DFT results

According to r2SCAN, ordered In0.5Ga0.5P in Pmm2 (remark: doubtful: the cell is unstable against strain in DFT) has a bulk modulus B of 76 GPa.

At the EAM (force field) level, PtNiCu2Al6 in P3m1 shows a bulk modulus B of 85 GPa.

According to r2SCAN, BeCdGeO4 in I-4 has a bulk modulus B of 108 GPa.

According to PET-OMat-S (machine-learned potential), SmTi2AlN in P4/mmm has a bulk modulus B of 117 GPa.